crystal & case & functional & remark & estimated residual outward kinetic energy of SiCl after escape, for a recoil energy of 7.543 eV [eV] & estimated residual outward kinetic energy of SiCl after escape, for a recoil energy of 8.157 eV [eV] \\
\hline
Si₀.₅Ge₀.₅(100)-(2×1):H, one H per dimer atom, with an Cl areal density of 6.5 nm⁻² replacing H & recoil ejection of SiCl from the surface, SiCl launched as a whole along the outward normal, its Si having 3 bonds to surface Ge and lying 2.03 Å below the outermost atom, 1.22 nm² surface cell, T = 0 K & r2SCAN molecular dynamics & not checked against measurements & 0.24 & 1.07 \\